formula & method & result \\
\hline
a Σ17(530) grain boundary in Cu with S for its tight atom & PET-MAD (a learned potential) & per-defect segregation energy -0.95 eV; GB energy 0.5 J m⁻²; excess volume V$_{ex}$ 0.597 Å \\
a (11-21) grain boundary in Ru with C in hole 1 & r2SCAN (our DFT code, on a learned potential's structure, mesh ang: 32) & per-defect segregation energy -0.52 eV; GB energy 0.63 J m⁻² \\
O-doped Ru (10-14) GB (model 2, interstitial site 2) & LDA (VASP, on a learned potential's structure, mesh ang: 32) & per-defect segregation energy -2.48 eV \\
a Σ3(112) grain boundary in Mo with its roomy atom taken out, in a 2-fold cell & r²SCAN & per-defect segregation energy -0.483 eV; GB energy 2.354 J m⁻²; excess volume V$_{ex}$ 0.498 Å; specific resistance γ$_R$ 0.843 fΩ m² \\
Σ27(115) cobalt grain boundary with oxygen occupying interstice 1 & LDA (VASP, mesh ang: 32) & per-defect segregation energy -0.36 eV; GB energy 0.84 J m⁻² \\
Σ5(210) grain boundary in Cu (second structure) with C at interstitial site 2 and O substituted at the loose site & r2SCAN (VASP, on a learned potential's structure, cutoff ev: 450, mesh ang: 32) & per-defect segregation energy -0.79 eV; GB energy 0.21 J m⁻² \\
a Σ5(210) grain boundary in Ir with Cl for its roomy atom & r2SCAN (VASP, on a learned potential's structure, cutoff ev: 450, mesh ang: 32) & per-defect segregation energy -2.29 eV \\
a Σ5(210) grain boundary in Mo with S in hole 2 & LDA (Quantum ESPRESSO, on a learned potential's structure, mesh ang: 31) & per-defect segregation energy -2.45 eV; GB energy 0.38 J m⁻² \\
a Σ17(530) grain boundary in Mo with O in hole 3 & r²SCAN & per-defect segregation energy -2.28 eV; GB energy 0.81 J m⁻²; excess volume V$_{ex}$ 0.436 Å; specific resistance γ$_R$ 1.004 fΩ m² \\
a Σ5(210) grain boundary in Cu with C in hole 1 & r2SCAN (our DFT code, on a learned potential's structure, grain ang: 15, mesh ang: 56) & per-defect segregation energy -0.78 eV \\
a Σ7(123) grain boundary in Rh with O in hole 2 & r2SCAN (our DFT code, on a learned potential's structure, coarse mesh) & per-defect segregation energy -0.84 eV \\
Σ11(113) grain boundary in Rh with substitutional Si at the loose site & PET-MAD (a learned potential) & per-defect segregation energy -0.54 eV; excess volume V$_{ex}$ 0.997 Å \\